Simulation summary

According to MACE-MPA-0 (machine-learned potential), an orthorhombic Ag5Sn(010) slab (space group Cmmm) (film thickness 18.1 Å) has a surface energy per unit area of 0.9 J/m^2.
According to r2SCAN+rVV10, an orthorhombic Cu2GeS3(010) slab (space group Cmc21) (film thickness 9.6 Å) has a surface energy per unit area of 0.5 J/m^2.
According to MEAM (force field), the (110) surface of CrNi4 (space group I4/m) (11.7 Å film) has a surface energy per unit area of 2.1 J/m^2.
According to PET-OMat-S+D3(BJ) (machine-learned potential), a rhombohedral BiCuS2(11-20) slab (space group R-3m) (film thickness 10.4 Å) has a surface energy per unit area of 0.5 J/m^2.
At the r²SCAN level, the (010) surface of Cu2CdGeS3Se (space group Cm) (7.8 Å film) shows a surface energy per unit area of 0.6 J/m^2.
According to r²SCAN, a cubic GeIrTa(110) slab (space group F-43m) (film thickness 10.5 Å) has a surface energy per unit area of 2.6 J/m^2.
According to PET-OMat-S (machine-learned potential), a cubic Ga2LaSc(110) slab (space group Fm-3m) (film thickness 5.0 Å) has a surface energy per unit area of 0.8 J/m^2.
At the SevenNet-0 (machine-learned potential) level, an orthorhombic Ca2IrLa(010) slab (space group Pnma) (film thickness 9.6 Å) shows a surface energy per unit area of 0.2 J/m^2.